PBEsol+DMFT at 600 K with a fixed double counting run on Be2Co3V (space group Cmcm, #63), double counting: fixed, bands: pbesol, kelvin: 600 finished: magnetic-ion share of the DMFT DOS at the gap edge where that share is smaller (0 if gapless or if a wide band sets the gap) = 0.00 %
r2SCAN+U run on PrCuO3 (space group Pnma) finished: formation energy per atom = -2.2 eV per atom
r²SCAN run on WVC2 (space group P6_3/mmc, #194) finished: bulk modulus = 342 GPa
r2SCAN+rVV10 run on BiGaO2 (space group Pna21) finished: formation energy per atom = -1.3 eV per atom
r2SCAN+rVV10 run on AgCu2PO4 (space group P1) finished: formation energy per atom = -1.3 eV per atom
r2SCAN+rVV10 run on GaP3N6 (space group P21/c) finished: volume = 11 A^3/atom
r2SCAN+rVV10 run on MgBeS2 (space group Pnma) finished: formation energy per atom = -1.3 eV per atom
r2SCAN+rVV10 run on CrCl2 (space group Pnnm) finished: magnetization M = 0.0 μB per atom